First-principles data

When the gas-phase dissociative ionization e⁻ + ZnMe(OMe) → Zn(OMe)⁺ + CH3 + 2 e⁻ is calculated with B2GP-PLYP-D3(BJ)//ωB97X-D3(BJ) (remark: not checked against measurements), the thermochemical threshold energy at 0 K is 11.51 eV. We ran B2GP-PLYP-D3(BJ)//ωB97X-D3(BJ) on the loss of Br⁻ from RuClBr2 on gas-phase electron attachment to leave neutral RuClBr (remark: not checked against measurements) and found that its thermochemical threshold energy at 0 K is -1.18 eV. We ran PBE0-D3(BJ)//ωB97X-D3(BJ) on the gas-phase dissociative electron attachment e⁻ + IrCp(NH3) → Ir(NH3)⁻ (as loosely held pieces) + Cp (remark: not checked against measurements) and found that its thermochemical threshold energy at 0 K is 2.78 eV. When the gas-phase dissociative electron attachment e⁻ + MoO2Cl2(OH2) → MoO2Cl(OH2) + Cl⁻ is calculated with ωB97M-V//ωB97X-D3(BJ) (remark: not checked against measurements), the thermochemical threshold energy at 0 K is -0.17 eV. When the gas-phase dissociative ionization e⁻ + GeMe(OH)2 → GeMe(OH) + OH⁺ + 2 e⁻ is calculated with PBE0-D3(BJ)//ωB97X-D3(BJ) (remark: not checked against measurements), the thermochemical threshold energy at 0 K is 15.70 eV. When the gas-phase ion-pair formation e⁻ + BrCN → CN⁻ + Br⁺ + e⁻ (parent molecule: cyanogen bromide) is calculated with CCSD(T)//ωB97X-D3(BJ) (remark: not checked against measurements), the thermochemical threshold energy at 0 K is 11.53 eV. When the gas-phase dissociative ionization e⁻ + MgCp(NHMe) → MgCp⁺ + NHMe + 2 e⁻ is calculated with r²SCAN-D4//ωB97X-D3(BJ) (remark: not checked against measurements), the thermochemical threshold energy at 0 K is 9.50 eV. We ran B2GP-PLYP-D3(BJ)//ωB97X-D3(BJ) on the gas-phase dissociative electron attachment e⁻ + Ta(OEt)4 → Ta(OEt)3 + OEt⁻ (remark: not checked against measurements) and found that its thermochemical threshold energy at 0 K is 2.23 eV.